Calculated properties

- V$_{3}$CrRu$_{4}$ (Im-3m): PET-OMat-S (machine-learned potential) (remark: doubtful: the cell and its end members may not have kept one structure) alloy formation enthalpy from the Pm-3m parent compounds VRu and CrRu -18.44 meV atom⁻¹